DFT results

Experimentally, SrRuO3 (Pnma) has a saturation moment per atom of 0.28 μB (orthorhombic perovskite).
Task: estimate the DFT (PBEsol) result for SrRuO₃ (Pnma).
Answer: magnetic moment 0.0 μB/atom

Task: estimate the r2SCAN+rVV10 result for Lu₃Pd (Pnma) (remark: the magnetic order is undecided).
Answer: maximum local magnetic moment 0.05 μB, magnetisation μ_0M 0.06 T, absolute value of the spin polarization at E_F 2 % and lowest energy among non-FM spin configurations, referenced to FM 4 meV per magnetic atom

Experiment gives ZnSnP2 (I-42d) a formation enthalpy of -86.6 kJ/mol.
Q: What does r2SCAN+rVV10 give for ZnSnP₂ (P4̄m2)?
A: The ΔH_f is -0.3 eV/atom.

Task: estimate the HSE06+D3 result for Au₄Sb₄P₈IF₄₇ (P1).
Answer: atomic volume 17 Å^3/atom

Task: estimate the r2SCAN+rVV10 result for Nd₅B₄C₄S₅ (Cmce).
Answer: weighted surface energy of the Wulff shape 1.03 J/m2, largest {hkl} Wulff area fraction 43 %, equilibrium morphology flatness 1.97, elongation of the equilibrium crystal shape 1, equilibrium crystal shape (ECS) sphericity Ψ 0.82 and energy of formation for a particle 5 nanometres in size -1.210 eV/atom

Q: What does r2SCAN+rVV10 give for the Ti₅Fe₂Ru₈Sn₂Si₃(001) surface (I4/mmm)?
A: The specific surface energy is 2.2 J/m2.

Task: estimate the HSE06 hybrid DFT result for In₂AlN₃ (Cmc2₁).
Answer: calculated minimum vertical gap between the valence and conduction bands 2.10 eV

Q: What does r2SCAN+D4 give for the NbS₂I₂(001) surface (C2/m)?
A: The specific surface energy is 0.1 J/m2.

Q: What does r2SCAN meta-GGA give for InMo₃O₆ (Cm)?
A: The ΔH_f is -1.7 eV/atom.

Q: What does r2SCAN meta-GGA give for the YZrWOs₃(0001) surface (P6₃mc)?
A: The specific surface energy is 2.7 J/m2.

Task: estimate the r2SCAN meta-GGA result for the Ir₂TlAs₂(001) surface (I4/mmm).
Answer: work function φ 3.3 eV

Q: What does r2SCAN+rVV10 give for CuNbF₈ (P2/c) (remark: the magnetic order is undecided)?
A: The magnetic moment is 0.2 μB/atom.

Task: estimate the r2SCAN meta-GGA result for Ag₉In₄ (P4̄3m).
Answer: shear modulus 37 GPa and Young modulus 97 GPa

Task: estimate the the study of adsorption in HSE06 (starting from r2SCAN's structures) result for the CaCu₂O₄(001) surface (I4₁/a) (slab: large).
Answer: E_ads of OH (HSE06) 1.09 eV

Q: What does r2SCAN meta-GGA give for RbSc₄As₃Te₂ (R3̄m)?
A: The incompressibility is 59 GPa.

Q: What does r2SCAN+rVV10 give for Li₂MgCl₄ (Imma)?
A: The shear modulus is 15 GPa and the Young modulus is 39 GPa.

Q: What does r2SCAN+rVV10 give for Ag₆(SO₄)(SeO₄)F₂ (F4̄3m)?
A: The ΔH_f is -0.8 eV/atom.

Task: estimate the r2SCAN+rVV10 result for PtSnSe (Pca2₁).
Answer: ΔH_f -0.7 eV/atom

Q: What does r2SCAN+rVV10 give for ordered SiSe₁.₅S₀.₅ (C2)?
A: The ΔH_f is -0.6 eV/atom.

Task: estimate the r2SCAN+rVV10 result for Ag2GeSe2S (Cmc21).
Answer: incompressibility 52 GPa

Q: What does r2SCAN+rVV10 give for Bi₃Ga₅O₁₂ (R3c)?
A: The equilibrium morphology flatness is 1.

Q: What does DFT (PBEsol) give for RuSiAsP (Pnma)?
A: The incompressibility is 159 GPa.

Task: estimate the r2SCAN+rVV10 result for Rb₂Ni₉In₈Ga₃ (R3̄m).
Answer: shear modulus 32 GPa and Young modulus 76 GPa

Task: estimate the HSE06 hybrid DFT result for Pb₇MoS₂₄ (Pm).
Answer: calculated electronic band gap 0.2 eV